Computed values

* KDyTe2 (R-3m): PBEsol longitudinal sound velocity vl (polycrystalline) 2.986 km s⁻¹, transverse elastic wave velocity in the polycrystal 1.682 km s⁻¹, Debye temperature derived from elastic moduli 171.3 K
* Pd2Te2SeS (Pm): PBEsol longitudinal sound velocity vl (polycrystalline) 3.806 km s⁻¹, transverse elastic wave velocity in the polycrystal 1.883 km s⁻¹, Debye temperature derived from elastic moduli 229.4 K
* Ba2MgCdPt4In2 (C222): r2SCAN longitudinal sound velocity vl (polycrystalline) 3.312 km s⁻¹, transverse elastic wave velocity in the polycrystal 1.496 km s⁻¹, Debye temperature derived from elastic moduli 174.8 K
* Ag2Hg4B2Se3S5 (P1): PBEsol longitudinal sound velocity vl (polycrystalline) 3.690 km s⁻¹, transverse elastic wave velocity in the polycrystal 1.747 km s⁻¹, Debye temperature derived from elastic moduli 210.9 K
* CsNaMg2SbAs (Imm2): PBEsol longitudinal sound velocity vl (polycrystalline) 2.993 km s⁻¹, transverse elastic wave velocity in the polycrystal 1.640 km s⁻¹, Debye temperature derived from elastic moduli 173.2 K
* Hf3Ag2AuZn6 (Immm): PBEsol longitudinal sound velocity vl (polycrystalline) 3.917 km s⁻¹, transverse elastic wave velocity in the polycrystal 1.803 km s⁻¹, Debye temperature derived from elastic moduli 240.1 K
* Ta2Nb3WC4 (Pm): r2SCAN longitudinal sound velocity vl (polycrystalline) 6.403 km s⁻¹, transverse elastic wave velocity in the polycrystal 3.525 km s⁻¹, Debye temperature derived from elastic moduli 502.4 K
* Sr6As3ICl2 (C2/m): PBEsol longitudinal sound velocity vl (polycrystalline) 3.612 km s⁻¹, transverse elastic wave velocity in the polycrystal 2.084 km s⁻¹, Debye temperature derived from elastic moduli 217.4 K